Within r2SCAN, the (010) surface of Bi2Si2O7 (C2/m) (ending in Bi over 2 O, from the bulk band edges) is found to have an electron affinity of 2.81 eV.

The (100) surface of SrCu2(SeO3)2Cl2 (P21) (ending in O over SrSeCl, from the bulk band edges) was studied in r2SCAN, where its electron affinity equals 5.52 eV.

Within HSE06, a (10-1) slab of BaSeF (C2/m, monoclinic) (outermost layer Ba, subsurface Se, from the bulk band edges) is found to have an electron affinity of 1.66 eV.

Within r2SCAN, a (141) slab of Ca3Si2As4 (P21/c, monoclinic) (outermost layer 3 Si, subsurface Si, from the bulk band edges) is found to have an electron affinity of 3.22 eV.

The (001) surface of Bi2GeS4 (Pnma) (ending in 2 S over Ge, from the bulk band edges) was studied in HSE06, where its electron affinity equals 4.97 eV.

Within r2SCAN, a (100) slab of half-Heusler ScNiBi (outermost layer Ni, subsurface ScBi, from the bulk band edges) is found to have an electron affinity of 3.40 eV.

Within r2SCAN+U, a (110) slab of columbite-type NiNb2O6 (outermost layer O, subsurface O and NiNb, from the bulk band edges) is found to have an electron affinity of 3.76 eV.

Within HSE06, a (100) slab of Sr4Hf3SnO12 (strontium hafnium tin oxide) (P-1, triclinic) (outermost layer 2 O, subsurface O and Sr2Hf2, from the bulk band edges) is found to have an electron affinity of 1.19 eV.

Within r2SCAN, a (10-10) slab of SrCu2GeS4 (P3221, trigonal) (outermost layer half a layer of S, subsurface S and Cu, from the bulk band edges) is found to have an electron affinity of 3.50 eV.

Within HSE06, a (01-1) slab of SrCaCu(PO4)2 (P-1, triclinic) (outermost layer O, subsurface O and CuO2, from the bulk band edges) is found to have an electron affinity of 3.29 eV.

Within r2SCAN, a (100) slab of CaMn2Bi2 intermetallic (P21/m, monoclinic) (outermost layer Ca, subsurface 2 Bi, from the bulk band edges) is found to have an electron affinity of 1.75 eV.

Within HSE06, a (112) slab of MgCrO4 (magnesium chromium oxide) (Cmcm, orthorhombic) (outermost layer O, subsurface O, from the bulk band edges) is found to have an electron affinity of 5.35 eV.